{"formula": "rhombohedral barium titanate", "sg": "R3m", "xc": "PBE", "remark": "doubtful: the result may have an error that comes from the set-up or the analysis", "hole conductivity effective mass (directional harmonic mean) [m0]": 1.243}